DFT results

According to PBEsol, K2ThSnSe4 (P2/m) has a mean high-frequency relative permittivity of 6.876 and an isotropically averaged refractive index n(λ → ∞) of 2.622.
According to TPSS, ordered Ba0.75Sr0.25 (P4/mmm) has a mean Fermi speed of 2.628 10⁵ m/s.
At the r²SCAN level, Al2 Ni3 Ti1 (P4/mmm) (remark: without LO-TO splitting) shows a top zone-centre optical mode of 344 cm-1.
According to rev-vdW-DF2, 2H-TaS2 (P6_3/mmc) (-1.5% uniaxial strain along [1-100]) has a lowest zone-center optical phonon frequency (negative if imaginary) of 26.83 cm-1.
At the r²SCAN level, S2 Te1 Y2 (P-3m1) shows a lowest zone-center optical phonon frequency (negative if imaginary) of 84.99 cm-1.
According to HSE06, ordered Ga0.75Al0.25Sb (Pmm2) has a theoretical minimum direct energy gap of 1.028 eV.
At the PBEsol level, Co1 Na2 O4 Sn1 (P2/m) shows a bulk modulus K of 104 GPa.
According to r²SCAN, F1 H1 La2 S1 Se1 (P-6m2) (2 + 2 superlattice) has a mass density of 5.729 g/cm3, an average distance from each atom to its closest neighbor of 2.629 angstrom, a lattice constant a of 4.155 angstrom, a c-axis lattice parameter of 15.85 angstrom, an average distance between Se and its 12 nearest neighbours of 3.156 angstrom and an average distance between S and its 12 nearest neighbours of 3.068 angstrom.
At the r²SCAN level, V8Rh (I4/mmm) (+2.4% uniaxial strain along [001]) (remark: without LO-TO splitting) shows a top zone-centre optical mode of 326 cm-1.
At the PBEsol level, C1 N1 V2 W2 (I-4m2) shows a DOS within ~0.2 eV of EF of 0.473 states/eV per atom, a G_VRH of 169.2 GPa, a Hill-averaged Young's modulus of 424.8 GPa, a second-order elastic constant C11 of 648.3 GPa, a second-order elastic constant C12 of 126.7 GPa and a second-order elastic constant C13 of 168.8 GPa.
At the PBEsol level, Ag2 B1 In1 Se4 (I-4) shows a bulk modulus K of 66 GPa.
At the r2SCAN-L level, C6 Hf1 Si3 Ta2 (P3m1) shows a formation enthalpy of -0.06 eV/atom.